DFT results

Task: estimate the r2SCAN result for H substituting for P in GaP.
Answer: nearest-neighbour H–Ga distance, charge state +2 1.63 Å, displacement of H from the lattice site in charge state +2 0.71 Å, nearest-neighbour H–Ga distance, charge state 0 1.56 Å, displacement of H from the lattice site in charge state 0 0.96 Å, nearest-neighbour H–Ga distance, charge state -1 1.77 Å and displacement of H from the lattice site in charge state -1 1.18 Å